dehydrated amorphous SiO2 with strained, exposed Si sites and 1.4 free OH/nm², N atom (bonded to H and 2 C, and to Si of the surface) of intact adsorbed HNMe2, surface coverage 0.69 nm⁻²
functional: r2SCAN ΔSCF on r2SCAN+rVV10 geometries
remark: its lab check passed, but had no case like this; one small patch, and a learned potential made the glass; the surface is metastable, as it has a lower form
binding energy Eb of the nitrogen 1s level with respect to the vacuum level of the surface without adsorbates (calibrated to one measured line): 407.46 eV

Ru(0001) (clean surface), N atom (in C8H20N2Si; bonded to H, C and Si, and to Ru of the surface) of reacted SiH2(NHtBu)2 (split into C8H21N2Si (on Ru) and H (on Ru)), surface coverage 0.63 nm⁻²
functional: r2SCAN ΔSCF on r2SCAN+rVV10 geometries
remark: its lab check passed, but had no case like this; other products may be lower
binding energy of the N 1s photoemission line (zero at the Fermi level, calibrated using one measured line): 398.48 eV

(0001) face of beta-Si3N4 bearing 6.0 NH2 and 6.0 NH species per square nanometre, surface N atom (bonded to 2 H and Si, and to N of the adsorbate; level with the adsorbate-free surface's top heavy atom) beside intact adsorbed NH, surface coverage 0.67 nm⁻²
functional: r2SCAN ΔSCF on r2SCAN+rVV10 geometries
remark: its lab check passed, but had no case like this; at best metastable, as a reacted form is lower
binding energy Eb of the nitrogen 1s level with respect to the vacuum level of the surface without adsorbates (calibrated to one measured line): 405.24 eV
N 1s core-level shift with respect to the substrate line: 4.82 eV
initial-state contribution to the substrate-referenced nitrogen 1s binding-energy shift: 3.99 eV
ΔBE_final(N 1s) vs. substrate peak: 0.83 eV

Mo(110) (clean surface), N atom (in C6H18N3Ti; bonded to 2 C and Ti, and to Mo of the surface; one of 2 alike) of the adsorbed product of the step Ti(NMe2)4 → Ti(NMe2)3* + NMe2*, surface coverage 0.89 nm⁻²
functional: RPBE ΔSCF on r2SCAN+rVV10 geometries
remark: its lab check passed, but had no case like this; the product may have lower forms
binding energy of the N 1s photoemission line (zero at the Fermi level, calibrated using one measured line): 398.56 eV

bare (10-10) face of GaN, N atom (bonded to 2 H and C, and to Ga of the surface; donating an H bond to N) of intact adsorbed aniline, surface coverage 1.01 nm⁻²
functional: r2SCAN ΔSCF on r2SCAN+rVV10 geometries
remark: its lab check passed, but had no case like this
binding energy Eb of the nitrogen 1s level with respect to the vacuum level of the surface without adsorbates (calibrated to one measured line): 405.76 eV
N 1s core-level shift with respect to the substrate line: 3.97 eV
initial-state contribution to the substrate-referenced nitrogen 1s binding-energy shift: 2.51 eV
ΔBE_final(N 1s) vs. substrate peak: 1.46 eV

clean m-HfO2(-111), N atom (in C4H10N; bonded to H and C, and to Hf of the surface) of reacted SiH2(NHtBu)2 (split into C4H12NSi (on Hf and O) and C4H10N (on Hf)), surface coverage 0.76 nm⁻²
functional: HSE06 ΔSCF on r2SCAN+rVV10 geometries
remark: its lab check passed, but had no case like this; other products may be lower
binding energy Eb of the nitrogen 1s level with respect to the vacuum level of the surface without adsorbates (calibrated to one measured line): 402.14 eV

Ir(111) (clean surface), N atom (bonded to N and C, and to Ir of the surface) of intact adsorbed benzotriazole, surface coverage 0.98 nm⁻²
functional: RPBE ΔSCF on r2SCAN+rVV10 geometries
remark: its lab check passed, but had no case like this
binding energy of the N 1s photoemission line (zero at the Fermi level, calibrated using one measured line): 398.72 eV

hydroxylated α-Al2O3 (0001) facet with bridge-bonded OH at a surface concentration of 15.3/nm², N atom (in C6H6N; bonded to H and C, and to 2 Al of the surface; donating 2 H bonds to O) of the adsorbed product of the step OH* + aniline → NHPh* + H2O, surface coverage 0.73 nm⁻²
functional: HSE06 ΔSCF on r2SCAN+rVV10 geometries
remark: the product may have lower forms
binding energy Eb of the nitrogen 1s level with respect to the vacuum level of the surface without adsorbates (calibrated to one measured line): 401.56 eV

hydroxylated monoclinic ZrO2(-111), with 4.5 bridging OH per nm², N atom (in C9H24HfN3; bonded to 2 C and Hf) of the adsorbed product of the step O-H* + Hf(NEtMe)4 → O-Hf(NEtMe)3* + HNEtMe, coverage 0.75 per nm²
functional: HSE06 ΔSCF on r2SCAN+rVV10 geometries
remark: its lab check passed, but had no case like this; the product may have lower forms
binding energy Eb of the nitrogen 1s level with respect to the vacuum level of the surface without adsorbates (calibrated to one measured line): 402.12 eV

bare Si(100), with buckled dimers (p(2×2)), N atom (in C4H13N2Si; bonded to 2 C and Si) of reacted SiH(NMe2)3 (split into C4H13N2Si (on Si) and C2H6N (on Si)), coverage 0.85 per nm²
functional: PBEsol ΔSCF on r2SCAN+rVV10 geometries
remark: its lab check passed, but had no case like this; other products may be lower
binding energy Eb of the nitrogen 1s level with respect to the vacuum level of the surface without adsorbates (calibrated to one measured line): 404.27 eV

HfO2 on In2O3 (both amorphous), added N atom (bonded to 1 H at 1.02 Å, 2 In at 2.07 to 2.10 Å and 1 Hf at 2.25 Å; 0.7 Å into the amorphous In2O3 from the interface) at an O vacancy with added NH (charge 0; 1.0 Å into the amorphous In2O3 from the interface) in a stack
functional: HSE06 ΔSCF
remark: atoms' shifts narrowly missed their lab check; one small model of the interface
N 1s binding energy relative to the valence band maximum of amorphous In2O3, calibrated to one measured peak: 394.31 eV

Si(001)/nitrided SiO2/HfO2 stack, N atom (bonded to 2 Si at 1.68 to 1.70 Å and 1 Hf at 2.13 Å; 0.5 Å into the amorphous SiO2 from the SiO2/HfO2 interface nearest the channel's lower face) in a stack
functional: r2SCAN ΔSCF on HSE06 geometries
remark: atoms' shifts narrowly missed their lab check; one small model of the interface
Si-VBM-referenced N 1s binding energy Eb with single-line calibration to experiment: 396.65 eV

bare (10-10) face of AlN, surface N atom (bonded to H and 3 Al; level with the adsorbate-free surface's top heavy atom) beside reacted HCOOH (split into CHO2 (on Al) and H (on N)), surface coverage 1.08 nm⁻²
functional: r2SCAN ΔSCF on r2SCAN+rVV10 geometries
remark: its lab check passed, but had no case like this; other products may be lower
binding energy Eb of the nitrogen 1s level with respect to the vacuum level of the surface without adsorbates (calibrated to one measured line): 402.90 eV
N 1s core-level shift with respect to the substrate line: 1.79 eV
initial-state contribution to the substrate-referenced nitrogen 1s binding-energy shift: 1.14 eV
ΔBE_final(N 1s) vs. substrate peak: 0.65 eV

clean Si-Co-Si trilayer-terminated CoSi2(111), N atom (in C8H21N2Si; bonded to H, C and Si, and to Si of the surface) of reacted SiH2(NHtBu)2 (split into C8H21N2Si (on Co and Si) and H (on Co and Si)), surface coverage 0.91 nm⁻²
functional: PBEsol ΔSCF on r2SCAN+rVV10 geometries
remark: its lab check passed, but had no case like this; other products may be lower
binding energy of the N 1s photoemission line (zero at the Fermi level, calibrated using one measured line): 398.95 eV

bare (100) face of TiN, N atom (bonded to 2 C, and to Ti of the surface) of intact adsorbed imidazole, surface coverage 0.86 nm⁻²
functional: r2SCAN ΔSCF on r2SCAN+rVV10 geometries
remark: its lab check passed, but had no case like this; the hole is probably overscreened in this small cell
binding energy of the N 1s photoemission line (zero at the Fermi level, calibrated using one measured line): 399.95 eV
N 1s core-level shift with respect to the substrate line: 2.73 eV
ΔBE_final(N 1s) vs. substrate peak: 0.74 eV

clean cubic TaN(100) in a distorted geometry, N atom (bonded to 2 C and Hf, and to Ta of the surface; one of 3 alike) of intact adsorbed HfCp(NMe2)3, surface coverage 0.65 nm⁻²
functional: PBEsol ΔSCF on r2SCAN+rVV10 geometries
remark: its lab check passed, but had no case like this; the thin slab distorts; the surface is metastable, as it has a lower form; the slab is probably too thin, so it may be 0.4 eV off; a bond of the surface opens
binding energy of the N 1s photoemission line (zero at the Fermi level, calibrated using one measured line): 399.09 eV
N 1s core-level shift with respect to the substrate line: 0.45 eV